Calculated properties

When tetragonal FeRhIr2 [I4/mmm, No. 139] is calculated with r²SCAN+SOC, the orbital contribution to the Fe magnetic moment with spins oriented along the c axis is 0.070 Bohr magnetons, the orbital contribution to the Rh magnetic moment with spins oriented along the c axis is 0.025 Bohr magnetons, the orbital contribution to the Ir magnetic moment with spins oriented along the c axis is 0.003 Bohr magnetons and the orbital contribution to the Rh magnetic moment with spins oriented along the a axis is 0.021 Bohr magnetons.

We ran r²SCAN+SOC on InCrF4 [C2/m] and found that its chromium orbital moment m_orb for the [1 0 0.05] spin direction is -0.026 Bohr magnetons.

When rhombohedral GeV(BO3)2 [R-3, No. 148] is calculated with r²SCAN+SOC, the vanadium orbital moment m_orb for the [1 0.50 0.08] spin direction is -0.027 Bohr magnetons.

When hexagonal Ba3MgRu2O9 [P63/mmc, No. 194] is calculated with r²SCAN+SOC, the orbital contribution to the Ru magnetic moment with spins oriented along the c axis is -0.012 Bohr magnetons and the orbital contribution to the Ru magnetic moment with spins oriented along the a axis is -0.013 Bohr magnetons.

We ran r²SCAN+SOC on hexagonal Nb2Mn3Sn [P63/mmc, No. 194] and found that its orbital contribution to the Mn magnetic moment with spins oriented along the c axis is 0.004 Bohr magnetons, its niobium orbital moment m_orb for the [1 0.94 0] spin direction is -0.007 Bohr magnetons and its manganese orbital moment m_orb for the [1 0.94 0] spin direction is 0.008 Bohr magnetons.

We ran r²SCAN+SOC on tetragonal CoPt9In2 [P4/mmm, No. 123] and found that its orbital contribution to the Co magnetic moment with spins oriented along the c axis is 0.052 Bohr magnetons and its orbital contribution to the Co magnetic moment with spins oriented along the a axis is 0.048 Bohr magnetons.

When monoclinic Ac2MnSnS6 [P21/c, No. 14] is calculated with r²SCAN+SOC, the manganese orbital moment m_orb for the [1 0 0.19] spin direction is 0.007 Bohr magnetons and the μ_orb of Mn (spins ∥ b) is 0.005 Bohr magnetons.

We ran r²SCAN+SOC on Zr6FeGe2 [P-62m] and found that its orbital contribution to the Fe magnetic moment with spins oriented along the c axis is 0.042 Bohr magnetons and its orbital contribution to the Fe magnetic moment with spins oriented along the a axis is 0.034 Bohr magnetons.

We ran r²SCAN+SOC on tetragonal ScFeRh4Ga2 [P4/mmm, No. 123] and found that its orbital contribution to the Fe magnetic moment with spins oriented along the c axis is 0.067 Bohr magnetons, its orbital contribution to the Rh magnetic moment with spins oriented along the c axis is 0.015 Bohr magnetons, its orbital contribution to the Fe magnetic moment with spins oriented along the a axis is 0.053 Bohr magnetons and its orbital contribution to the Rh magnetic moment with spins oriented along the a axis is 0.013 Bohr magnetons.

We ran r²SCAN+SOC on rhombohedral MgFe6Ge4 [R-3m, No. 166] and found that its orbital contribution to the Fe magnetic moment with spins oriented along the c axis is 0.061 Bohr magnetons and its orbital contribution to the Fe magnetic moment with spins oriented along the a axis is 0.057 Bohr magnetons.

When orthorhombic Cs2MnS2 [Ibam, No. 72] is calculated with r²SCAN+SOC, the μ_orb of Mn (spins ∥ b) is 0.006 Bohr magnetons and the orbital contribution to the Mn magnetic moment with spins oriented along the a axis is 0.006 Bohr magnetons.

We ran r²SCAN+SOC on tetragonal K3RuO4F [I4/mcm, No. 140] and found that its orbital contribution to the Ru magnetic moment with spins oriented along the c axis is -0.051 Bohr magnetons, its orbital contribution to the O magnetic moment with spins oriented along the c axis is 0.005 Bohr magnetons, its orbital contribution to the Ru magnetic moment with spins oriented along the a axis is -0.044 Bohr magnetons and its orbital contribution to the O magnetic moment with spins oriented along the a axis is 0.006 Bohr magnetons.